Calculated properties

| crystal | system | theory | remark | binding energy against the free atom (positive if bound) [eV] |
|---|---|---|---|---|
| a single In adatom on Ru(0001), with a full layer of H in fcc hollows | unreacted with the surface | r2SCAN+rVV10 | this method missed its lab check | 2.56 |
| iridium adatom on molybdenum (110) | not reacted with the substrate | DFT-PBEsol | the same calculation in r2SCAN+rVV10 missed its lab check | 8.13 |
| adsorbed Ru monomer on the clean (0001) surface of beta-Si3N4 | not reacted with the substrate | rev-vdW-DF2 | the same calculation in r2SCAN+rVV10 missed its lab check; the surface is metastable, as it has a lower form | 5.57 |
| single Bi adatom on a WSe2 monolayer | not reacted with the substrate | HSE06+D3(BJ)//r2SCAN+rVV10 | the same calculation in r2SCAN+rVV10 missed its lab check | 0.55 |
| single Ru adatom on Si(111), with one CH3 on each top Si atom | not reacted with the substrate | DFT-PBEsol | the same calculation in r2SCAN+rVV10 missed its lab check; may include a change of the surface itself; an atom lies within the surface | 6.27 |
| isolated Sn adatom on the clean, Ti-terminated TiN(111) surface | not reacted with the substrate | DFT-PBEsol | the same calculation in r2SCAN+rVV10 missed its lab check; the program warned about an electronic state; the slab's magnetism may be an artefact | 4.62 |
| single Cu adatom on chlorinated monoclinic HfO2(-111), with 2.3 terminal Cl and 6.9 bridging Cl per nm² | not restricted to non-reactive adsorption | HSE06+D3(BJ)//r2SCAN+rVV10 | the same calculation in r2SCAN+rVV10 missed its lab check; it reacts with the surface, and a lower structure may well be missing | 1.77 |
| single Ti adatom on clean ZrN(100) | not reacted with the substrate | r2SCAN+rVV10 | this method missed its lab check | 3.16 |
| single Ru adatom on Ge(100)-(2×1):H (1 H per Ge dimer atom) | not restricted to non-reactive adsorption | rev-vdW-DF2 | the same calculation in r2SCAN+rVV10 missed its lab check; it reacts with the surface, and a lower structure may well be missing | 4.97 |
| rhodium adatom on platinum (111) | not reacted with the substrate | RPBE | the same calculation in r2SCAN+rVV10 missed its lab check | 3.60 |
| a single Mo adatom on Ti(0001) | unreacted with the surface | RPBE | the same calculation in r2SCAN+rVV10 missed its lab check; the slab's magnetism may be an artefact | 4.19 |
| single W adatom on clean InP(110) | not restricted to non-reactive adsorption | DFT-PBEsol | the same calculation in r2SCAN+rVV10 missed its lab check; it reacts with the surface, and a lower structure may well be missing | 6.32 |